Calculated properties

When cyclo[CCHCHCHCH] adsorbed on Rh(111) precovered with 9.9 O per nm² (1.01 nm² cell) is calculated with rev-vdW-DF2 (remark: the layer rearranges into a higher form than its reference, and a lower one may exist; the search may have missed a lower arrangement of the layer), the shortest bond from adsorbate C to surface Rh is 2.00 Å, the longest C-C bond length within the adsorbate is 1.47 Å and the C-H bond length within the adsorbate is 1.09 Å.